First-principles data

Within DFT (r2SCAN), Cl at the Σ5 (310)[001] symmetric tilt grain boundary in fcc Ir (one solute atom per 0.94 nm²) (remark: only its sign was checked against measurements) is found to have a ΔW_sep per solute atom (Rice-Wang), solute at the most stable site of either fracture surface, negative for embrittlement of -4.83 eV and a change in work of separation per unit area (solute at its most stable site on either fracture surface) of -0.83 J/m2. Within r2SCAN + Boltzmann transport with a constant mean free path, TiReSi in P-62m (r2SCAN structure) (remark: this method missed its lab check; so anisotropic that a polycrystal's value can lie far from the mean) is found to have a low-field ordinary Hall constant at 295 K for a field applied along the a direction (positive if hole-like) of 13.3 ×10⁻¹⁰ m³/C, a 295 K low-field ordinary Hall coefficient (B along c, electrons negative, holes positive) of 23.0 ×10⁻¹⁰ m³/C and a direction-averaged ordinary low-field Hall coefficient R_H at 295 K (negative for electrons) of 16.6 ×10⁻¹⁰ m³/C. the gas-phase dissociative ionization e⁻ + Co(MeCp)H → CoH⁺ + MeCp + 2 e⁻ was studied in r2SCAN-D4//ωB97X-D3(BJ) (remark: not checked against measurements), where its thermodynamic energy threshold E_thr at 0 K equals 11.37 eV. Within DLPNO-CCSD(T)/CBS//B3LYP-D4 plus ωB97M-V/SMD solvation, OH⁻-induced splitting of SiF3-GeH3 (SiGe model cluster) at its Si–Ge bond under aqueous conditions (3 further explicit waters, etchant at 1 mol/L, associative path) (remark: this method missed its lab check) is found to have a Gibbs free energy change from the separated reactants to the product complex at 25 °C of -164.3 kJ mol⁻¹. CH2C(CH)O adsorbed on Ru(10-15) was studied in r2SCAN+rVV10//rev-vdW-DF2 (remark: the same calculation in rev-vdW-DF2 missed its lab check), where its formation energy relative to CH4(g), H2O(g) and H2(g) equals 2.22 eV. Within rev-vdW-DF2 with spin-orbit coupling, AbA-BcB-AbA-BcB-stacked 4-layer MoSe2 (sites lettered from the bottom, anions in capitals, doped by two symmetric gates, carriers at 300 K, atoms held fixed) (remark: not checked against measurements) is found to have a layer-resolved carrier fraction (layer 1 from the bottom, n_e = 0.3×10¹³ cm⁻²) of 0.16, a layer-resolved carrier fraction (layer 2 from the bottom, n_e = 0.3×10¹³ cm⁻²) of 0.30, a layer-resolved carrier fraction (layer 3 from the bottom, n_e = 0.3×10¹³ cm⁻²) of 0.39, a layer-resolved carrier fraction (layer 4 from the bottom, n_e = 0.3×10¹³ cm⁻²) of 0.14, a layer-resolved carrier fraction (layer 1 from the bottom, n_e = 1×10¹³ cm⁻²) of 0.18 and a layer-resolved carrier fraction (layer 2 from the bottom, n_e = 1×10¹³ cm⁻²) of 0.29. NbNiTe5 in Cmcm, #63 (r2SCAN structure, axes a < b < c) was studied in HSE06 + Boltzmann transport with a constant mean free path (remark: not checked against measurements; without dispersion, so weakly bound layers or chains may lie too far apart), where its transverse Lorentz-force magnetoresistance Δρ/ρ (mean over three axes, B × MFP = 100 T nm) equals 2.9 %, its transverse Lorentz-force magnetoresistance Δρ/ρ (mean over three axes, B × MFP = 1000 T nm) equals 68 %, its orbital Δρ_∥/ρ_0 averaged over three axes at Bℓ = 100 T·nm equals 1.2 % and its orbital Δρ_∥/ρ_0 averaged over three axes at Bℓ = 1000 T·nm equals 13 %. the surface dissociation step CHOH* + * → COH* + H* on N/Ti-terminated TiN(100) was studied in harmonic transition-state theory on optB88-vdW//rev-vdW-DF2 (remark: the same calculation in rev-vdW-DF2 missed its lab check on barriers), where its lg(k_fwd/s⁻¹) at 200 °C equals 1.8, its lg(k_fwd/s⁻¹) at 300 °C equals 3.9, its lg(k_fwd/s⁻¹) at 400 °C equals 5.3 and its common logarithm of the rate constant of the back reaction in s⁻¹ per site, at 300 °C and unit coverages equals 10.6.